First-principles data

r2SCAN meta-GGA predicts that Fe₇Co₄Si₅ (P4̄3m, no. 215) has a largest atomic moment of 2.85 μB, a magnetisation of 1.10 T, a size of the spin polarisation at Fermi level of 75 % and a lead of parallel spins over the best other order of 341 meV per magnetic atom.
r2SCAN meta-GGA gives CeNBr (P4/nmm, no. 129) a shear modulus of 25 GPa and a Young's modulus of 60 GPa.
DFT (PBE) predicts that K₂(NH₃)H₂ (Cm, no. 8) has a volume of 15.9 Å³ per atom.
r2SCAN meta-GGA predicts that Na₃AcO₃ (Pm3̄m, no. 221) has a density of 4.59 g/cm³, an energy above competing phases of 41 meV/atom and a cohesive energy of 4.32 eV/atom.
r²SCAN+D3 predicts that SiH5F3 (P1) has a density of 1.43 g/cm³.
HSEsol gives Ba₂LuO₃F (P4/nmm, no. 129) a volume of 17.5 Å³ per atom.
r2SCAN meta-GGA predicts that ScNp₂O₆ (Immm, no. 71) has a formation energy of -3.55 eV per atom.
HSE06 hybrid DFT predicts that wurtzite-derived Mg₂SbN₃ has a theoretical band gap of 2.73 eV.
HSE06 hybrid DFT gives Li₁₁Mg₂N₅ (R3m, no. 160) a theoretical band gap of 2.69 eV.
HSE06 hybrid DFT predicts that GeSO₃F₄ (C2, no. 5) has a theoretical least direct gap of 6.55 eV.
r2SCAN meta-GGA predicts that Si₂B₂O₇ (C2, no. 5) has a net magnetic moment of 0.00 μB per atom.
r²SCANh predicts that Ra₂SiS₄ (Pnma, no. 62) has a formation energy of -1.88 eV per atom.
r²SCAN+rVV10 predicts that Ca₄Sb₂Te (I4̄2d, no. 122) has a volume of 30.0 Å³ per atom.
r2SCAN meta-GGA predicts that Sr2MgZnSi2 (Pmc21) has a volume of 24.9 Å³ per atom.
DFT (PBE) gives NbCoAs (Pnma, no. 62) (compare: mixture) a volume in PBE of 14.09 Å³ per atom, a formation energy in PBE of -0.524 eV per atom and a largest moment on an atom in PBE of 0.00 μB.
DFT (PBE) predicts that Na2(OH)I (C2/m) has a volume of 26.0 Å³ per atom.
DFT (PBE) gives Au2O (Fd-3m) (no spin) a volume of 34.8 Å³ per atom.
r2SCAN meta-GGA predicts that Mg₃CrS₄ (Pm3̄m, no. 221) has a largest atomic moment of 3.59 μB, a magnetisation of 0.34 T, a size of the spin polarisation at Fermi level of 100 % and a lead of parallel spins over the best other order of 97 meV per magnetic atom.
r2SCAN meta-GGA predicts that SrFe₂S₃ (Pm, no. 6) has a density of 3.75 g/cm³, an energy above competing phases of 41 meV/atom and a cohesive energy of 4.48 eV/atom.
r²SCAN+rVV10 predicts that TlSn2IrS6 (C2/m) has a formation energy of -0.58 eV per atom.
r²SCAN+rVV10 predicts that MgCrSiO₄ (Imma, no. 74) has a net magnetic moment of 0.00 μB per atom.
r2SCAN meta-GGA gives MnOs3 (P-6m2) a volume of 14.0 Å³ per atom.
r2SCAN meta-GGA gives RbBaI₃ (Pnma, no. 62) a volume of 47.0 Å³ per atom.
DFT (PBE) predicts that CeTiSi (P4/nmm, no. 129) has a formation energy of -0.55 eV per atom.